compound, symmetry, system, theory, density of states within about 0.4 eV of the Fermi energy [states/eV per atom]
tetragonal Ca2Pt3AlGe4, P-4m2, "neutral germanium interstitial (Ge_i), simulation box of 30 atoms", DFT (PBEsol), 0.361